{"compound": "Ru(0001) with no preadsorbed species", "system": "band of the C-H stretch of CH bonded to two C and Ru (4 modes per cell) at the reacting site before the step C5H5* + H* → CpH (earlier: CpH dissociates at a bond to H), slab model with a cell area of 1.0 nm²", "method": "rev-vdW-DF2", "remark": "not checked against measurements", "IR band intensity per simulation cell (electric field along the surface normal) [km/mol]": 0.1}